r²SCAN gives the BaAu2GaSi (100) surface (space group P4/nmm) (film 9.1 angstroms in thickness) a mean nearest-neighbour distance of 2.722 Å, a vertical distance between the film's topmost and bottommost nuclei of 7.120 Å and a minimum interatomic distance of 2.462 Å.

HSE gives the Sr2PtZn (010) surface (space group Amm2) (film 8.9 angstroms in thickness) a calculated bandgap energy of 0.0 eV.

DFT-LDA gives the ScTi2N3 (010) surface (space group Immm) (film 6.4 angstroms in thickness) (remark: doubtful: it includes the strain energy of another functional's geometry) an E_surf of 1.7 J/m².

vdW-DF2 gives La6TiNbBi10 (space group P-31m) (remark: doubtful: it includes the strain energy of another functional's geometry) an energy of mixing ΔE_mix (reference states: La3TiBi5 and La3NbBi5, both in space group P63/mcm) of -0.282 meV/atom.

HSE gives the IrPd3As8 (0001) surface (space group R-3) (film 10.4 angstroms in thickness) (remark: doubtful: it includes the strain energy of another functional's geometry) an E_surf of 1.3 J/m².

GGA-PBEsol predicts that a neutral native Pt interstitial in cooperite (PtS) (biaxially strained by +1.5% in the (001) plane, cell of 32 atoms) has a calculated largest energy gap near the Fermi level of 0.289 eV and a calculated gap between the highest occupied and lowest unoccupied levels of 0.289 eV. When undoped PtS (P42/mmc) is measured, the optical gap is 0.8 eV (300 K, direct).

PBEsol+U predicts that a F dopant on a S site (next to 3 Cr) in SrCuCrS3 (space group P2_1/m) (8.33% F substitution) has a total spin magnetic moment of the cell of 13 Bohr magnetons and a highest spin moment of any atom of 3.667 Bohr magnetons.

GGA-PBEsol predicts that an Ir dopant on a Nb site in Ba2LaNbO6 (space group C2/m) (1 in every 4 substituted) has a total spin magnetic moment of the cell of 2 Bohr magnetons.

r²SCAN gives the Ba2Sr7 (0001) surface (space group P-3m1) (film 12.3 angstroms in thickness) a vacuum work function of 2.5 eV.

GGA-PBEsol gives the Mg3La4Sc (110) surface (space group P4/mmm) (film 8.2 angstroms in thickness) (remark: doubtful: the cells may differ in a second way, such as a distortion that only some of them made, so their differences needn't come from the stated change) a vacuum work function of 3.2 eV.

r²SCAN gives the Sc5Ru4Rh (110) surface (space group P4/mmm) (film 6.7 angstroms in thickness) a mean nearest-neighbour distance of 2.717 Å, a vertical distance between the film's topmost and bottommost nuclei of 4.531 Å and a minimum interatomic distance of 2.681 Å.

TPSS predicts that the CdHgSSe (100) surface (space group Pmn2_1) (film 10.6 angstroms in thickness) has an IP of 5.7 eV.

DFT-LDA gives the (100) surface of Zr2Co2Al (space group Immm) (6.0 Å film) a vacuum work function of 4.5 eV.

GGA-PBEsol predicts that a Cr dopant on a Ge site in CuAl2-type FeGe2 (1 in every 16 substituted) has a density of electronic states g(E) within roughly 0.4 eV on either side of the Fermi level of 0.600 states/eV per atom, a spin polarisation near the Fermi level of -12.08 % and a highest spin moment of any atom of 2.354 Bohr magnetons.

HSE gives a thin film exposing the (110) face of Zr2TiCu (approx. thickness 11 Å, Au instead of the outermost Cu) a calculated bandgap energy of 0.0 eV.

r2SCAN+SOC gives the Mg4YPt5 (101) surface (space group P4/mmm) (film 9.8 angstroms in thickness) (remark: doubtful: it includes the strain energy of another functional's geometry) an E_surf of 1.6 J/m².

PET-MAD-S 1.6 (machine-learned potential) predicts that a Ga dopant on a Hg site in Ag2HgGeS3Se (space group Cm) (1 in every 4 substituted) has a ΔE_sub of -0.7 eV.

DSH predicts that Mn substituting for Mg in Mg2C (space group Fm-3m) (1 in 32) has a calculated largest energy gap near the Fermi level of 1.405 eV, a calculated gap between the highest occupied and lowest unoccupied levels of 1.405 eV, a total spin magnetic moment of the cell of 5 Bohr magnetons and a highest spin moment of any atom of 4.518 Bohr magnetons.

r²SCAN gives a sheet of HfSeTe (space group Cm) (1 layer) an IP of 5.0 eV.

HSE gives the Co2Pt2NiAl (110) surface (space group P4mm) (film 7.6 angstroms in thickness) a vacuum work function of 4.7 eV.

vdW-DF-cx predicts that the Ir3Ni (110) surface (space group P4/mmm) (film 5.7 angstroms in thickness) (remark: doubtful: it includes the strain energy of another functional's geometry) has an E_surf of 3.5 J/m².

r²SCAN gives the CaPdAlSi2 (100) surface (space group I-4m2) (film 8.1 angstroms in thickness) (remark: doubtful) a density of electronic states g(E) within roughly 0.2 eV on either side of the Fermi level of 0.327 states/eV per atom.

PBEsol+DMFT predicts that Ni2CuAl (space group R-3m) has a maximum PM-phase persistent d-shell moment of 0.286 Bohr magnetons and a max. instantaneous d moment of 1.018 Bohr magnetons.

r²SCAN predicts that Hf2O (space group Pnnm) has a lattice parameter along the a axis of 5.074 Å, a unit cell dimension b of 5.701 Å and a lattice constant c of 3.160 Å.